Calculated properties

β-NaFeO2-type MgSiN2 (wavelength: 248, thickness: 2000, diameter: 80, bias: 5, gap: HSE06, bands: semilocal, hole mobility: 5) was studied in a photodiode's simulation (drift-diffusion from r2SCAN and HSE06, with an input set by hand) (remark: with an input set by hand), where its quantum efficiency at 248 nm equals 0.00 % and its bandwidth-efficiency product equals 0.00 GHz.
Sc2TeO6 [No. 150] (wavelength: 248, thickness: 2000, diameter: 50, bias: 3, gap: HSE06, bands: semilocal) was studied in a photodiode's simulation (drift-diffusion, with HSE06's gap and AMSET on r2SCAN's bands), where its quantum efficiency at 248 nm equals 0.00 % and its bandwidth-efficiency product equals 0.00 GHz.
wurtzite-derived ZnSiN2 (wavelength: 248, thickness: 2000, diameter: 80, bias: 5, gap: HSE06, bands: semilocal, electron mobility: 10000) was studied in a photodiode's simulation (drift-diffusion from r2SCAN and HSE06, with an input set by hand) (remark: with an input set by hand), where its quantum efficiency at 248 nm equals 0.00 % and its bandwidth-efficiency product equals 0.00 GHz.
ScGaN2 [Pna21] (wavelength: 248, thickness: 2000, diameter: 80, bias: 5, gap: HSE06, bands: hse06) was studied in a photodiode's simulation (drift-diffusion, with HSE06's gap and carriers and r2SCAN's spectrum), where its quantum efficiency at 248 nm equals 100 %.